Calculations on MgCdZnO3 in P21/m with r2SCAN meta-GGA yield an average electron effective mass of 0.23 m_0. Calculations on V_O^{×} (site 2 of 4) in WGe2SiO8 in Cmm2 (24-atom supercell, referenced to the pure elements) with GGA-PBEsol yield an E_form of 4.33 eV.